Compound; Symmetry; System; Theory; Remark; Result
hydroxylated MgO(111), with 13.1 bridging OH per nm²; -; "band of the bend of OH bonded to Hf and three Mg (the higher in wavenumber of 2 such; one mode per cell) at the reacting site after the step O-H* + HfCl4 → O-HfCl3* + HCl, cell area 0.9 nm²"; PBEsol; "such values missed their lab check in r2SCAN+rVV10; the product may have lower forms"; ω_harm 845 cm^-1
the gas-phase dissociation SnCpCl3 → SnCpCl2 + Cl; -; -; ωB97M-V//ωB97X-D3(BJ); not checked against measurements; 0 K bond dissociation energy 3.65 eV
quartz (SiO2); P3_221, trigonal; substitutional Cu impurity at the Si site, charge +1, spin 2, about C2 symmetry, nucleus: Si with 4 O at 1.59 to 1.69 Å, 3.36 Å from the atom with the most spin, mean of 2 alike; DD-PBE0 on HSE06 geometries; a lower, rearranged state exists; spin-up minus spin-down electron count in the atom's Voronoi cell -0.007 electrons
gaseous [Zn(NHMe)2]2; -; -; PBE0-D3(BJ); -; "minimum Zn-N distance from the central atom to a ligand 1.818 Å; upper end of the range of central Zn to ligand N distances 2.025 Å; q(Zn) of the central atom, IAO 1.39 e; net Bader charge on the Zn center 1.11 e; intramolecular distance between the two central atoms 2.823 Å"
OH-covered wurtzite ZnO(0001) with 5.6 bridging OH groups per nm²; -; "reaction O-GaEt2* + H2O → O-GaEt(OH)* + C2H6 (co-reactant's ligand exchange; following O-H* + GaEt3 → O-GaEt2* + C2H6; the grafted Ga is bonded to one O and one OH of the surface), 1.08 nm² surface cell"; ωB97M-V//r2SCAN+rVV10; "not checked against measurements; the polar slab has an unscreened field"; "binding energy before reaction (negative if bound) -1.31 eV; reaction energy ΔE, separated reactants → separated products -0.97 eV; overall reaction energy at the best site found, separated reactants to separated products -1.16 eV; reaction energy from separated reactants to adsorbed products, before desorption -1.33 eV; energy required to desorb the gaseous product 0.36 eV"
rutile GeO2; P42/mnm; Zr on Ge's site; DD-RSH-CAM; "less sure for a partly filled d or f shell; the host's gap may be too wide"; "(+/0) charge transition level above the VBM 0.90 eV; donor ionization energy (+/0) 4.34 eV"
amorphous In-Ga-Zn-O (In:Ga:Zn = 2:1:3); -; "Ga atom (neighbours O at 1.86, 1.89, 1.89 and 1.93 Å; H at 1.82 Å; nearest metal Zn at 2.87 Å; 1.82 Å from the defect) at an O vacancy holding two H (charge +2; as one H on metal and a hydroxyl; the missing O was bonded to 1 In and 3 Zn; nearest metals Zn at 1.7 Å, Zn at 2.2 Å, Zn at 2.2 Å, In at 2.5 Å and Zn at 3.0 Å)"; LAK ΔSCF on r2SCAN geometries; "not checked against measurements; a learned potential made the glass; without the cell's charged background, about 0.2 eV higher per unit of positive charge"; Ga 2p binding energy relative to the average for gallium in the defect-free film -0.07 eV
gas-phase dissociative ionization e⁻ + SeH(NEtMe) → SeH + NEtMe⁺ (rearranged) + 2 e⁻; -; -; B2GP-PLYP-D3(BJ)//ωB97X-D3(BJ); not checked against measurements; thermochemical threshold at 0 K 7.15 eV
C on Sb's site in free-standing monolayer antimonene (buckled honeycomb); -; -; r2SCAN+rVV10; such values missed their lab check; "(+/0) charge transition level above the VBM -0.34 eV; donor ionization energy (+/0) 1.84 eV; (+1/0) transition level referenced to vacuum -5.41 eV; acceptor ionization energy (0/-) 1.32 eV; (0/-) charge transition level below the CBM 0.18 eV; (0/-1) transition level referenced to vacuum -3.75 eV"
reactant complex of the gas-phase abstraction Ta((CH3)3CN)(N(CH3)2)3 + H → Ta((CH3)3CN)(CH3NCH2)(N(CH3)2)2 + H2; -; multiplicity: doublet; ωB97M-V//ωB97X-D3(BJ); not checked against measurements; enthalpy minus the summed enthalpies of the isolated reactants, all at 298 K -36.1 kJ/mol
amorphous In-Ga-Zn oxide (In:Ga:Zn = 2:1:1); -; metal with a share of the trapped electrons at an O vacancy (charge 0); r2SCAN; "such values missed their lab check; a learned potential made the glass; some sites may ionize in a larger cell"; "absolute ⁶⁷Zn C_Q (mean of 5 sites where that metal is Zn) 23.7 MHz; minimum magnitude of the ⁶⁷Zn quadrupolar coupling constant C_Q over 5 sites where that atom is Zn 14.6 MHz; highest absolute value of C_Q(⁶⁷Zn) across 5 Zn-occupied sites 44.8 MHz; standard deviation (1σ) of the magnitude of the ⁶⁷Zn quadrupolar coupling constant C_Q over 5 Zn sites 12.3 MHz; average absolute value of e²qQ/h (C_Q) for ⁷¹Ga at 16 such sites occupied by gallium 18.5 MHz; minimum absolute ⁷¹Ga quadrupolar coupling constant C_Q among 16 sites where that atom is Ga 11.7 MHz"
low-density a-InGaZnO4 model with ρ = 4.75 g·cm⁻³; -; "Zn atom (bonded to 5 O; 3.70 Å from the defect) at an O vacancy (charge +2; the missing O was bonded to 1 In and 2 Ga; nearest metals In at 2.0 Å, Ga at 2.7 Å, Ga at 3.0 Å, Ga at 3.2 Å and Ga at 3.7 Å)"; HSE06 on r2SCAN geometries; "such values missed their lab check; a learned potential made the glass; includes a lasting rearrangement of the glass"; ⁶⁷Zn quadrupolar coupling constant C_Q 36.7 MHz
clean Si(111) 2×2 surface with Si adatoms; -; "reaction Si2H6(g) → SiH3* + SiH3* (dissociative adsorption; SiH3 goes to the Si adatom and SiH3 to the Si rest atom) at an adatom and the nearest rest atom (bare Si and bare Si), 1.54 nm² surface cell"; transition-state theory on r2SCAN+rVV10; this method missed its lab check on barriers; "log10 k_ads→TS (k in s⁻¹) at 800 °C 9.2; log10 k_ads→TS (k in s⁻¹) at 1000 °C 9.6"
GaN; P63mc; ordered alloy with Be on 1 of 8 Ga sites, wurtzite structure, neutral Ga7BeN8 cell of symmetry P3m1, in tension along [0001], other stresses relaxed; PBEsol; -; "Cauchy stress at 10.3% tensile strain 27.7 GPa; Cauchy stress at 10.6% tensile strain 27.3 GPa; Cauchy stress at 10.9% tensile strain 26.6 GPa; Cauchy stress at 11.2% tensile strain 24.4 GPa; Cauchy stress at 12.5% tensile strain 25.6 GPa"
free-standing (001) slab of antipolar orthorhombic (Pbca) Hf0.5Zr0.5O2 with 5 cation layers; -; indexed with a = 10.0 Å, b = 5.2 Å, c = 5.1 Å, alternating Hf/Zr layers, no adsorbates; r2SCAN+rVV10; "not checked against measurements; the k-mesh can miss a band edge"; EA (bulk band edge, mean of both faces) 2.80 eV
amorphous In-Ga-Zn-O (In:Ga:Zn = 5:1:3); -; "O atom (bonded to 1 In, 1 Ga and 2 Zn; to 1 Ga and 2 Zn without the defect; 2.77 Å from the defect) at interstitial H (charge -1; as H on metal; nearest metals In at 1.8 Å, Ga at 2.0 Å, Ga at 2.6 Å, Zn at 2.8 Å and In at 3.4 Å)"; r2SCAN; "not checked against measurements; a learned potential made the glass; usually not the lowest form at this charge; without the cell's charged background, about 0.2 eV higher per unit of positive charge; with the core hole its sign may differ"; "initial-state O 1s core-level binding energy shift relative to the O average in the defect-free film -0.23 eV; initial-state O 1s core-level binding energy shift relative to the same atom in the defect-free structure 0.06 eV"
Ru in place of one Si atom in the top plane of the Mo/Si-terminated tetragonal MoSi2(110) surface; -; -; rev-vdW-DF2; this method missed its lab check on pure metals; "substitution energy E_sub (Ru on the Si site, elemental solid reference states) 0.21 eV; segregation energy E_seg with respect to the same type of site at a depth of 4.5 Å (negative if this site is favoured) -2.92 eV"
Zr adatom on free-standing N-doped monovacancy graphene, with the 3 atoms around the C vacancy replaced by N; -; -; rev-vdW-DF2 on r2SCAN+rVV10 geometries; "not checked against measurements; leaving the opening costs more"; energy barrier for passing through the monolayer from the landing site 1.83 eV
GaSb; F-43m, cubic; Be substituting for Ga at the (110) antiphase boundary, net charge -1 e; r2SCAN (VASP); not checked against measurements; "segregation energy at the site closest to the fault plane (negative = bound) 0.196 eV; ΔE_seg (most favorable site near the fault, negative = segregation favored) -0.014 eV"
amorphous In-Ga-Zn oxide (In:Ga:Zn = 2:2:1); -; "O atom (of a hydroxyl; neighbours In at 2.24 Å (which has 5 O), In at 2.25 Å (6 O), In at 2.37 Å (6 O); H at 0.993 Å; 0.99 Å from the defect) at interstitial H (charge -1; as a hydroxyl; nearest metals In at 2.6 Å, In at 2.8 Å, In at 2.9 Å, Ga at 3.0 Å and In at 3.1 Å)"; r2SCAN ΔSCF; "a learned potential made the glass; the structure isn't a minimum in HSE06; metals trap two of the electrons, and in HSE06 such forms are almost never as stable as charge +1; includes a lasting rearrangement of the glass; without the cell's charged background, about 0.2 eV higher per unit of positive charge"; O 1s binding energy relative to the average for oxygen in the defect-free film 1.09 eV
amorphous HfO2 on amorphous Al2O3; -; "Al atom (bonded to 5 O at 1.83 to 1.96 Å; 1.6 Å from the defect's centre; 0.1 Å into the amorphous HfO2 from the interface) at an O vacancy (charge +2; 1.7 Å into the amorphous HfO2 from the interface) in a stack"; HSE06; "one small model of the interface; includes a wider rearrangement of the stack"; ground-state Al partial charge from intrinsic atomic orbitals 1.27 e
diamond (C); -; substitutional F atom, energetically preferred configuration in each charge state; r2SCAN; -; "(+/0) charge transition level above the VBM 0.83 eV; pressure coefficient of the (+1/0) charge transition level with respect to the valence band edge 4 meV/GPa; pressure coefficient of the (+1/0) transition level relative to the conduction band, as depth below the CBM 1 meV/GPa"
product-side complex on the gas-phase ligand-exchange pathway from TaF5 + AlCl3 to TaClF4 + AlCl2F; -; 2S+1 = 1; PBE0-D3(BJ)//ωB97X-D3(BJ); not checked against measurements; enthalpy minus the summed enthalpies of the isolated reactants, all at 298 K -132.8 kJ/mol
amorphous In-Ga-Zn-O (In:Ga:Zn = 1:1:4); -; "O atom (neighbours Ga at 1.84 Å (which has 3 O), Zn at 1.96 Å (4 O), In at 2.07 Å (6 O); 3.0 Å from the defect) at an O vacancy (charge 0; the missing O was bonded to 1 Ga and 2 Zn; nearest metals Zn at 1.5 Å, Ga at 1.6 Å, Zn at 1.8 Å, Zn at 3.4 Å and In at 3.6 Å), broadening width 1 eV, energies corrected to reproduce the experimental peak in ZnO"; r2SCAN with a full core hole; "not checked against measurements; a learned potential made the glass"; "O K-edge XAS peak cross-section (1st of 3 peaks) 0.73 Mb; σ_abs at O K-edge peak 2 of 3 0.90 Mb; oxygen K-edge X-ray absorption cross section at peak 3 of 3 0.45 Mb"